{"formula": "LiBH4 (lithium tetrahydridoborate)", "sg": "Pnma", "xc": "hybrid DFT (HSE06)", "calculated least direct gap [eV]": 8.38}